First-principles data

HSE06 predicts that sodium nickel osmium oxide (Na3Ni2OsO6) (No. 12) has a max abs(m) in Ni atomic spheres of 1.68 μ_B and a max abs(m) in Os atomic spheres of 1.51 μ_B.
r²SCAN + SOC gives rubidium lithium lutetium fluoride (Rb2LiLuF6) (No. 225) a bandgap (r2SCAN, SOC included) of 6.53 eV.
r²SCAN predicts that the Nb-Co-Ga compound Nb2Co2Ga (No. 71) has a bare plasma frequency ωpl of 4.33 eV, an RMS Fermi velocity of 3.46 ×10⁵ m/s, a figure of merit ρ0λ of 9.70 ×10⁻¹⁶ Ω m², an ωp,min of 3.82 eV, a highest plasma frequency ωp in any direction of 4.83 eV and a product of bulk resistivity and mean free path (ρ0λ) along the optimal axis of 8.86 ×10⁻¹⁶ Ω m².
r²SCAN+rVV10 gives C7H8N2O3S (No. 2) an energy above the hull (EAH) of 206 meV/atom, an atomization energy per atom of 4.81 eV atom⁻¹ and a ρ_calc of 1.69 g/cm^3.
r²SCAN + SOC predicts that CdHfB2O6 (No. 148) has a VB spin splitting of 0.00 meV, a VB spin-splitting coefficient α of 0.00 eV Å, a spin splitting ΔCB of 0.00 meV and a spin-splitting parameter α of the conduction band of 0.00 eV Å.
r²SCAN+rVV10 predicts that Na4Sc3VTe8 (R-3m) has an absolute local spin moment on V including SOC of 2.22 μ_B and a net spin magnetic moment including spin–orbit interaction of 2.21 μB per formula unit.
r²SCAN gives Ca2Cu2US5 (C2/m) a Vzz(Ca) of 2.15 ×10²¹ V/m², an EFG asymmetry (Ca) of 0.75, a magnitude of CQ(Ca) of 2.12 MHz, a highest zero-field quadrupole resonance frequency of the Ca nuclei of 0.428 MHz, a Vzz(Cu) of 2.14 ×10²¹ V/m² and an EFG asymmetry (Cu) of 0.22.
r²SCAN predicts that barium copper selenide (BaCu2Se2) (No. 139) has an average Bader charge of Ba of 1.40 e, an average Bader charge of Cu of 0.36 e and an average Bader charge of Se of -1.07 e.
r²SCAN gives Sc4PdCuGa2 (R-3m) (remark: metallic, and in good metals electrons carry most of the heat) a Pugh's ductility index (B/G) of 2.55, a longitudinal wave velocity of 5.14 km s⁻¹, a transverse elastic wave velocity vt of 2.61 km s⁻¹, a mean sound speed of 2.92 km s⁻¹, a Debye temperature (ΘD) of 331 K and a lower limit of lattice thermal conductivity of 0.83 W/mK.
r²SCAN predicts that the Ba-In-Ga compound BaInGa (No. 129) has a worst-axis ρ0λ of 262 ×10⁻¹⁶ Ω m².
r²SCAN predicts that TiNi2Si3 (I4/mmm) has a DOS(EF) of 0.40 per eV per atom.
r²SCAN predicts that Ba5PdAu2N (Cmc21) has an average Bader charge of Ba of 1.18 e, an average Bader charge of Pd of -1.44 e, an average Bader charge of Au of -1.34 e and an average Bader charge of N of -1.79 e.